First-principles data

monoclinic ZnMg2S3 [Cc, #9], aluminum atom occupying a zinc lattice site (Al_Zn) | r2SCAN with HSE06 band edges (remark: further charges may be stable) | number of unpaired electrons per defect of charge +1: 0.00 | number of unpaired electrons per defect of charge 0: 1
triclinic Mo4La3O16F [P-1, #2], dysprosium atom occupying a lanthanum lattice site (Dy_La), site 2i at 0.22 0.72 0.38, in the growth that favours it most | r2SCAN with HSE06 band edges | formation energy (charge 0, Fermi level at VBM): 0.35 eV
tetragonal CoLaAsN [P4/nmm, #129], (101) face, outermost layer AsN, subsurface Co | r²SCAN | perpendicular relaxation of the outermost nitrogen atoms away from the slab's central plane: -0.55 angstrom | perpendicular relaxation of the outermost arsenic atoms away from the slab's central plane: 0.05 angstrom
tetragonal ZnCdMg2Se4 [I-42m, #121], indium atom occupying a cadmium lattice site (In_Cd) | r2SCAN+rVV10 with HSE06 band edges (remark: further charges may be stable) | number of unpaired electrons per defect of charge +1: 0.00 | number of unpaired electrons per defect of charge 0: 1